Calculated properties

We ran r2SCAN meta-GGA on the (010) surface of ScBO3 in P21/c and found that its surface energy σ is 0.8 J m-2. We ran r2SCAN meta-GGA on TiNb4MoSn2 in Pm and found that its net magnetization is 0.0 μB per atom. When Fe<sub>3</sub>Co<sub>3</sub>Ni<sub>2</sub> in #166 is calculated with r2SCAN meta-GGA, the net magnetization is 2.0 μB per atom. We ran DFT (PBEsol) on Zr<sub>3</sub>B<sub>2</sub>C<sub>2</sub> in #166 and found that its bulk modulus B is 239 GPa. When OsSiS in Pmn21 is calculated with HSE06 hybrid DFT, the computed bandgap is 1.4 eV. When DyTaB<sub>4</sub> in #191 is calculated with phonons alone in r2SCAN, at 300 K, the electronic mean free path ℓ at T = 300 K calculated with r²SCAN is 25.7 nm. We ran r2SCAN meta-GGA on Cu2Re3O9 in P6/mmm and found that its net magnetization is 0.0 μB per atom. We ran r2SCAN meta-GGA on CaNd<sub>3</sub>Sc<sub>4</sub>Te<sub>8</sub> in #160 and found that its volumetric mass density is 6.02 g/cm^3, its E<sub>hull</sub> (compound itself excluded from the hull) is 103 meV/atom and its N(E<sub>F</sub>) is 0.34 per eV per atom.